Computed values

LiScZrO4 (space group Pmn21, orthorhombic) was studied in r²SCAN, where its E_form equals -3.41 eV atom⁻¹.
Within r²SCAN, Ca2Al2(B2O5)(BO3)2 (space group P-1, triclinic) is found to have an E_form of -3.01 eV atom⁻¹.
PtCuGa (space group Pnma, orthorhombic) was studied in r²SCAN, where its E_form equals -0.44 eV atom⁻¹.
Within r2SCAN+rVV10, Ti2RuBeP2 (space group P-4m2, tetragonal) is found to have an E_form of -0.99 eV atom⁻¹.
Gd2SnI2 (space group P-3m1, trigonal) was studied in r2SCAN+rVV10, where its E_form equals -1.28 eV atom⁻¹.
Within GGA-PBE, TaV2B6 (space group P6/mmm, hexagonal) is found to have an E_form of -0.71 eV atom⁻¹.
TiFeRu4Ge2 (space group I41/amd) was studied in r2SCAN+rVV10, where its E_form equals -0.51 eV atom⁻¹.
Within GGA-PBE, SrSiO3 (strontium metasilicate) (space group Cm, monoclinic) is found to have an E_form of -2.97 eV atom⁻¹. Experimentally, SrSiO3 (C2/c) has a formation enthalpy of -3.3868 eV/atom (298 K).
Within GGA-PBE, Mo2Re2C3 (space group P63/mmc) is found to have an E_form of -0.09 eV atom⁻¹.
V5B2P (space group I4/mcm, tetragonal) was studied in GGA-PBE, where its E_form equals -0.86 eV atom⁻¹.
Within GGA-PBEsol, Na2AgAuS2 (space group C2/c) is found to have an E_form of -0.62 eV atom⁻¹.
Within GGA-PBE, FeBr3 (space group R-3) is found to have an E_form of -0.45 eV atom⁻¹. Measurements on it find a formation enthalpy of -268.2 kJ/mol (298 K).